orthorhombic Mg5(BO3)3F (Pnma, orthorhombic) by HSE06 → calculated minimum vertical gap between the valence and conduction bands 7.56 eV
tetragonal LiScO2 (I4_1/amd, tetragonal) by HSE06 → calculated minimum vertical gap between the valence and conduction bands 5.79 eV
monoclinic Ag5(HF2)2F8 (C2/m, monoclinic) by HSE06 → calculated minimum vertical gap between the valence and conduction bands 2.93 eV
CdCr2Te4 (Fd-3m) by HSE06 → calculated minimum vertical gap between the valence and conduction bands 0.77 eV
orthorhombic LiCuPO4 (Pnma, orthorhombic) by HSE06 → calculated minimum vertical gap between the valence and conduction bands 3.38 eV, density 3.89 g/cc, formation energy ΔEcp relative to the most competing phases 23 meV/atom
Mo5O14F2 (Cm) by HSE06 → calculated minimum vertical gap between the valence and conduction bands 3.82 eV
orthorhombic ScZr3N5 (Cmcm, orthorhombic) by r2SCAN → calculated minimum vertical gap between the valence and conduction bands 0.56 eV
Sr4CaSi2 (Pnma), no spin by r2SCAN → calculated minimum vertical gap between the valence and conduction bands 0.07 eV
monoclinic GeReTeS2 (P2_1/c, monoclinic) by HSE06 → calculated minimum vertical gap between the valence and conduction bands 1.04 eV, calculated Eg (with SOC) 0.86 eV
Ba2CuNbO6 (Fm-3m) by HSE06 → calculated minimum vertical gap between the valence and conduction bands 2.13 eV, density 6.77 g/cc, formation energy ΔEcp relative to the most competing phases 81 meV/atom
monoclinic WSiO4 (C2/m, monoclinic) by HSE06 → calculated minimum vertical gap between the valence and conduction bands 1.80 eV, density 8.20 g/cc, formation energy ΔEcp relative to the most competing phases 132 meV/atom
beta-FeSe (P4/nmm) by r²SCAN+rVV10 → calculated minimum vertical gap between the valence and conduction bands 0.66 eV
LiScGeS4 (Pnma) by HSE06 → calculated minimum vertical gap between the valence and conduction bands 2.69 eV
monoclinic Mg4Si2O7(NH2)(OH) (Cm, monoclinic) by HSE06 → calculated minimum vertical gap between the valence and conduction bands 5.54 eV
tetragonal CeThO4 (I4_1/amd, tetragonal) by HSE06 → calculated minimum vertical gap between the valence and conduction bands 3.52 eV
triclinic Ge3MoSe6 (P1, triclinic) by r²SCAN+rVV10 → calculated minimum vertical gap between the valence and conduction bands 0.64 eV
tetragonal MgS (P4_2/mnm, tetragonal) by r2SCAN → calculated minimum vertical gap between the valence and conduction bands 4.07 eV
CaCuMgVSe4 (P1) by r2SCAN → calculated minimum vertical gap between the valence and conduction bands 0.22 eV
tetragonal In2GeO2 (P-42_1m, tetragonal) by r2SCAN → calculated minimum vertical gap between the valence and conduction bands 1.59 eV
CrCoSi (Pnma) by r2SCAN → calculated minimum vertical gap between the valence and conduction bands 0.42 eV
orthorhombic ZnCoO2 (Pmn2_1, orthorhombic) by r²SCAN+U → calculated minimum vertical gap between the valence and conduction bands 1.29 eV
hexagonal La3NiAlSe7 (P6_3, hexagonal) by HSE06 → calculated minimum vertical gap between the valence and conduction bands 2.53 eV
trigonal K3DyF6 (P-3m1, trigonal) by HSE06 (remark: 4f levels left out) → calculated minimum vertical gap between the valence and conduction bands 8.18 eV, calculated Eg (with SOC) 8.16 eV
orthorhombic PbCu2O3 (Cmme, orthorhombic) by HSE06 → calculated minimum vertical gap between the valence and conduction bands 2.68 eV
rhombohedral Al2S3 (R3m, rhombohedral) by r²SCAN+rVV10 → calculated minimum vertical gap between the valence and conduction bands 3.11 eV; vs measured: Al2S3 (α, P61): band gap = 4.1 eV (300 K)
tetragonal Na2Li2Mn2P2S (I4mm, tetragonal) by HSE06 → calculated minimum vertical gap between the valence and conduction bands 2.00 eV
In3Te4Br (Pna21) by HSE06 → calculated minimum vertical gap between the valence and conduction bands 1.71 eV
SrMoSiO6 (P-1) by r2SCAN → calculated minimum vertical gap between the valence and conduction bands 4.19 eV
monoclinic NaAgFe2S4 (P2_1, monoclinic) by HSE06 → calculated minimum vertical gap between the valence and conduction bands 2.27 eV
orthorhombic BaZrSnO5 (Imm2, orthorhombic) by r2SCAN → calculated minimum vertical gap between the valence and conduction bands 1.94 eV
orthorhombic SrMn3HfN5 (Cmcm, orthorhombic) by HSE06 → calculated minimum vertical gap between the valence and conduction bands 0.45 eV, density 6.45 g/cc
orthorhombic Na3AgPdPtSe4 (Pmn2_1, orthorhombic) by HSE06 → calculated minimum vertical gap between the valence and conduction bands 1.68 eV